* an O vacancy with added H near the interface of amorphous SiO2 on amorphous InGaZnO4 (model 2), 3.4 Å into the amorphous InGaZnO4 from interface 2: TASK (remark: one site in one model; a metastable level in HSE06; the glass itself may hold the carrier; the passivant doesn't stay bonded at the defect; includes a wider rearrangement of the stack; its depth differs with its charge; the same calculation in HSE06 missed its lab check) transition level above valence band of amorphous InGaZnO4 (+3/+2) 1.64 eV
* V_O with 2 added Cl near the a-Al2O3/a-InGaZnO4 interface, 0.6 Å into the amorphous Al2O3 from interface 1: HSE06 (remark: one site in one model; the glass itself may hold the carrier; this method missed its lab check) transition level above valence band of amorphous InGaZnO4 (+2/0) 0.95 eV
* an O vacancy near the interface of amorphous HfO2 on amorphous InGaZnO4, 2.4 Å into the amorphous InGaZnO4 from interface 1, at a site bonded to 1 Ga + 2 In + 1 Zn: TASK (remark: one site in one model; one charge is only metastable; the glass itself may hold the carrier; includes a wider rearrangement of the stack; not converged with the cell's size; a lower structure may be missing; the same calculation in HSE06 missed its lab check) transition level above valence band of amorphous InGaZnO4 (+2/+1) 2.65 eV